Calculated properties

With HSE06-D3(BJ)//r2SCAN+rVV10, we obtain for the reaction O-H* + SiMe3(NMe2) → O-SiMe3* + HNMe2 (first ligand exchange) on Si0.5Ge0.5(100), with OH on each dimer's Si and H on its Ge, on alternate sides of the row (1.22 nm² surface cell) (remark: r2SCAN+rVV10 missed its lab check on barriers; one random arrangement of the alloy) a barrier height referenced to the adsorbed state of 0.50 eV, a transition-state energy relative to the separated reactants of -0.37 eV and a backward barrier from the adsorbed products of 1.07 eV. Calculations on the etch step (*Si)SiF3 + HF(g) + HF(g) → *SiH + HF(g) + SiF4(g) (HF breaking the last Si-Si back bond, with a second HF as the proton's relay; once the site has reacted with 2 HF) on H-terminated Si(111) with one H per top-layer Si atom (1.15 nm² surface cell) with ωB97M-V//r2SCAN+rVV10 (remark: r2SCAN+rVV10 missed its lab check on barriers) yield an E(TS) − E(adsorbed state) of 1.88 eV, a transition-state energy relative to the separated reactants of 1.27 eV and an Ea,rev (from an intermediate) of 3.49 eV. With r2SCAN+rVV10, we obtain for the reaction MoOCl4* + H2 → MoHOCl3* + HCl on amorphous Ta2O5 with 4.7 OH per nm², carrying the product of MoCl5 → MoCl4* + Cl* (with one of the surface's O pulled off it and onto the Mo in the product's settled form) (1.27 nm² cell) (remark: not checked against measurements; one patch of a glass that a learned potential made; the precursor's own reaction is doubtful; the reference surface relaxed to a lower form; the slab has a lower form) a surface reaction barrier starting from the adsorbed state of 1.15 eV, a transition-state energy relative to the separated reactants of 1.05 eV, an energy of the adsorbed products relative to the separated reactants of 0.83 eV, an energy of the separated products relative to the separated reactants of 1.25 eV and a desorption energy of the gaseous by-product of 0.43 eV. With rev-vdW-DF2//r2SCAN+rVV10, we obtain for the reaction C5H13O2Si* → C3H7* + C2H6O2Si* at a full inhibitor layer of trimethoxy(propyl)silane (bound by Si(nPr)(OMe)3 → SiC5H13O2* + CH2O* + ½ H2; 2.0 per nm²) on bare W(110) (1.48 nm² cell) (remark: r2SCAN+rVV10 missed its lab check on layers' densities and losses; an unconfirmed saddle) an activation barrier of 1.29 eV.